- SnGePI [Pmn21]: GLLB-SC hole effective mass (harmonic mean over directions) 0.682 m₀
- titanium nitride, substitutional F on the N site, 1 out of 16: PBE D(E) averaged from about 0.4 eV below to about 0.4 eV above EF 0.400 states/eV per atom